## bare rutile TiO2(110), ligand transfer O* + MoF6 → O-MoF5* + F*, which hands F to a top Ti atom (originally bonded to 5 O), 1.15 nm² cell
transition-state theory on r2SCAN+rVV10 results
remark: not checked against measurements; a barrierless path may exist; its electronic state is in doubt; sensitive to the slab's thickness
log10 of the rate constant of crossing the barrier in s⁻¹ (from the adsorbed state, 150 °C): 6.7
log10 of the rate constant of crossing the barrier in s⁻¹ (from the adsorbed state, 250 °C): 7.7
log10 of the rate constant of crossing the barrier in s⁻¹ (from the adsorbed state, 350 °C): 8.3